Simulation summary

According to rev-vdW-DF2, a single Al adatom on clean ZrN(100) (remark: the same calculation in r2SCAN+rVV10 missed its lab check on metal adatoms; the program warned about an electronic state) has an Eb of the adatom relative to the free atom (negative = bound) of -3.096 eV.

According to PBEsol on HSE06 geometries, an Al-site vacancy complexed with a Zr substitutional on Al in w-AlN (charge -1, spin 1/2, about C1 symmetry, nucleus: Al with 4 N at 1.87 to 1.90 Å, 1.87 Å from the atom with the most spin) (remark: the isotropic part lacks core polarization) has an isotropic component of the aluminum-27 hyperfine interaction of -22.1 MHz and a ²⁷Al anisotropic hyperfine constant b (A∥ = a + 2b) of 0.76 MHz.

According to optB88-vdW//rev-vdW-DF2, CHCCCHCO(ads) → CHCCCH(ads) + CO(ads) on Rh(100) (remark: the same calculation in rev-vdW-DF2 missed its lab check) has a forward activation barrier from the adsorbed reactant of 0.57 eV.

According to r²SCAN, Hf at the Mo(110)/bcc Ta(110) coincidence interface (one solute atom per 0.63 nm², matched at 9:8 surface cells, rotated by 19.5°, Ta strained by 1.1% and 1.1%) (remark: not checked against measurements; an idealized interface, with no sites tried inside the Ta; an atom of the conductor has entered the other material) has a surface segregation energy, substitutional solute in bulk Mo to the Mo fracture surface, negative if bound of -0.73 eV.